Simulation summary

According to r2SCAN, Ni substituting for Al at the Σ5 (210)[001] symmetric tilt grain boundary in CsCl-type NiAl (5.45 solute atoms per nm²) has a minimum Ni-Ni distance of 2.54 angstrom, a d_min(Ni-Al) of 2.60 angstrom, a Bader charge q_B of the Ni impurity of -0.46 e and a segregation-induced normal expansion of the grain boundary, relative to the undecorated boundary of -0.16 angstrom.